Computed values

At the PBEsol level, lanthanum yttrium thallium sulfide (LaYTl₂S₄) in P2/m shows a calculated widest gap near the Fermi level of 1.480 eV and a calculated gap between filled and empty levels of 1.480 eV.
At the r2SCAN-L level, Sb on the Ge site (site 1 of 5) in SnSi₆C₂Ge₅ in P1 (1 of 10 replaced) (remark: doubtful: it includes the strain energy of another functional's geometry) shows a substitution energy of 1.0 eV.
At the HSE06 level, a neutral Pt vacancy defect (next to 3 Ge, 4 Pt and 2 Si) in Pt₆Ge₃Si in C2/m (30 atoms per supercell, pure elements as reference) (remark: doubtful: it includes the strain energy of another functional's geometry) shows a defect formation energy of 1.3 eV.
At the HISS level, a (100) slab of strontium magnesium germanide (SrMgGe) in Pnma (slab thickness = 15.5 Å) (remark: doubtful: it includes the strain energy of another functional's geometry) shows a surface energy of 1.2 J/m².
According to HSE06, Te substituting for S in Cu2ZnSnS4 in I-4 (1 in 16) has a calculated widest gap near the Fermi level of 1.331 eV and a calculated gap between filled and empty levels of 1.331 eV.
At the PBEsol level, the (101) surface of RbCo2Se2 in I4/mmm (3.7 Å film) shows a surface energy of 0.6 J/m².
At the r2SCAN level, the (010) surface of Rb2H2Te in C2/c (8.9 Å film) shows a surface energy of 0.2 J/m².
According to r2SCAN+rVV10, Ge on the Mo site in α-MoO₃ in Pnma (25% Ge doping) has a lattice constant a of 13.61 Å, a lattice constant b of 3.654 Å, a lattice constant c of 3.879 Å, a mean distance from the doped site to its 4 nearest neighbours of 1.864 Å and a change in volume per atom of -2.498 %.